A neutral C interstitial in Co4NiCu (space group R3) (24-atom cell, from the pure elements) was studied in HSE06 (remark: doubtful: it includes the strain energy of another functional's geometry), where its defect formation energy equals 1.89 eV.

Within LDA, a neutral P-on-Cu antisite in YCu4P2 (space group P42/mnm) (28-atom cell, from the pure elements) (remark: doubtful: it includes the strain energy of another functional's geometry) is found to have a defect formation energy of 1.25 eV.